DFT results

## orthorhombic Ni3Fe [#47]
r2SCAN results
bulk elastic modulus: 209 GPa

## cubic Ag3Pd20P6 [#225]
r2SCAN results
bulk elastic modulus: 168 GPa

## tetragonal Ti2Mg [#139]
r2SCAN results
bulk elastic modulus: 78 GPa

## rhombohedral Cr3ScMg2Se8 [#166]
r2SCAN results
bulk elastic modulus: 68 GPa

## Mg3SbN [Pm-3m]
r2SCAN results
bulk elastic modulus: 86 GPa

## tetragonal Al2PtSrSi [#107]
r2SCAN results
bulk elastic modulus: 93 GPa

## monoclinic Zr4CTe5 [#12]
r²SCAN+rVV10 results
bulk elastic modulus: 58 GPa

## rhombohedral MgRb4F6 [#167]
r2SCAN results
bulk elastic modulus: 31 GPa

## olivine-type ScLiSiO4
r2SCAN results
bulk elastic modulus: 113 GPa
observed: bulk modulus = 118 GPa (olivine, single crystal, 300 K, isothermal, K' fixed at 4, high-pressure X-ray diffraction)

## tetragonal RuFe2MgC [#123]
r2SCAN results
bulk elastic modulus: 169 GPa

## Y2InGa2 [P4/mbm]
r2SCAN results
bulk elastic modulus: 74 GPa

## orthorhombic Ti5Ge4 [#62]
r2SCAN results
bulk elastic modulus: 138 GPa

## rhombohedral In2Ir3Ti2 [#166]
r2SCAN results
bulk elastic modulus: 172 GPa

## cubic La3CsF10 [#225]
r2SCAN results
bulk elastic modulus: 76 GPa

## triclinic Fe12O13 [#1]
r²SCAN+U results
bulk elastic modulus: 161 GPa

## Ca3Ni4Al2 [C2/m]
r2SCAN results
bulk elastic modulus: 69 GPa

## trigonal ordered Hf0.25Zr0.75Al2 [#156]
r2SCAN results
bulk elastic modulus: 124 GPa

## trigonal ordered Ge0.25Si0.75O2 [#154]
r2SCAN results
bulk elastic modulus: 42 GPa

## orthorhombic Pd5V [#65]
r2SCAN results
bulk elastic modulus: 183 GPa

## tetragonal strontium copper oxychloride [#139]
r2SCAN results
bulk elastic modulus: 61 GPa

## tetragonal Cu2BaO2 [#141]
r2SCAN results
bulk elastic modulus: 76 GPa

## cubic La4P3 [#220]
r²SCAN+rVV10 results
bulk elastic modulus: 73 GPa

## monoclinic TaFeTe2 [#14]
r²SCAN+rVV10 results
bulk elastic modulus: 39 GPa

## monoclinic ZnIr2La4 [#8]
r2SCAN results
bulk elastic modulus: 48 GPa

## C12H11N3O5 [P21]
r²SCAN+rVV10 results
bulk elastic modulus: 15 GPa

## monoclinic TiCoCa2O6 [#14]
r²SCAN+U results
bulk elastic modulus: 191 GPa

## triclinic CrZnSiO5 [#2]
r²SCAN+U results
bulk elastic modulus: 138 GPa

## triclinic V4MnO12 [#1]
r²SCAN+U results
bulk elastic modulus: 89 GPa

## monoclinic BiY5P6 [#12]
r2SCAN results
bulk elastic modulus: 89 GPa

## tetragonal Ir4Ru4Co [#139]
r2SCAN results
bulk elastic modulus: 327 GPa

## cubic Os4PrSb12 [#204]
r2SCAN results
bulk elastic modulus: 110 GPa

## rhombohedral GaMg16La2 [#160]
r2SCAN results
bulk elastic modulus: 41 GPa